Ti2GaN MAX phase, +1.5% axial strain in the [0001] direction; r²SCAN; mean transverse strain ε_trans: -0.366 %
NiAgPd2In2 (No. 156); BLYP; density of electronic states g(E) within roughly 0.2 eV on either side of the Fermi level: 0.472 states/eV per atom
Cd4HgO5 (No. 12); MVS; calculated band gap E_g: 0.0 eV
ZrPtS4 (No. 10), +0.5% axial strain in the [001] direction; r²SCAN+D3(BJ); longest Pt bond length in the first coordination shell: 2.437 angstrom; mean transverse strain ε_trans: -0.109 %